Simulation summary

Calculations on a lithium substitutional on copper in 3R-CuLaO2 (1 in 8) with HSE06 yield a calculated width of the largest electronic gap close to E_F of 3.885 eV and a calculated energy gap between occupied and unoccupied states of 3.885 eV.
Calculations on an iodine substitutional on tellurium in ZnSb2Te in No. 160 (1 in 7) with HSE06+D3(BJ) yield a calculated width of the largest electronic gap close to E_F of 0.309 eV and a calculated energy gap between occupied and unoccupied states of 0.000 eV.
Calculations on a neutral Sc vacancy in ScMoO4F in C2/m (28-atom cell) with r2SCANh yield a calculated width of the largest electronic gap close to E_F of 2.527 eV, a calculated energy gap between occupied and unoccupied states of 1.759 eV, a net spin magnetization integrated over the cell of 3 Bohr magnetons and a maximum atom-resolved spin moment of 0.744 Bohr magnetons.
Calculations on Rb2Si2Se5 in No. 15 with HSE06 yield a calculated width of the largest electronic gap close to E_F of 3.515 eV and a calculated energy gap between occupied and unoccupied states of 3.515 eV.
With PBEsol+D3(BJ), we obtain for a neutral interstitial fluorine atom in Zn2CdMg3Se6 in No. 8 (36-atom cell) a calculated width of the largest electronic gap close to E_F of 1.448 eV and a calculated energy gap between occupied and unoccupied states of 0.000 eV.
Calculations on a neutral Al-on-Ga antisite (site 2 of 3) in InGa3Al4N8 in P1 (32-atom cell) with HSE06 yield a calculated width of the largest electronic gap close to E_F of 3.281 eV and a calculated energy gap between occupied and unoccupied states of 3.281 eV.
With r2SCAN+rVV10, we obtain for S substituting for Te (next to 3 As) in Sn2As2Te5 in P-3m1 (1 in 20) a calculated width of the largest electronic gap close to E_F of 0.297 eV and a calculated energy gap between occupied and unoccupied states of 0.297 eV.
Calculations on a neutral hydrogen self-interstitial in HCrO2 in No. 9 (32-atom cell) with r2SCAN+rVV10 (remark: doubtful: the cell isn't fully relaxed) yield a calculated width of the largest electronic gap close to E_F of 2.337 eV and a calculated energy gap between occupied and unoccupied states of 0.000 eV. Measurements on HCrO2 (phase not stated) find an optical gap of 3.0 eV (n-type inner layer of passive film on Cr, pH 8.5 buffer, photocurrent spectroscopy).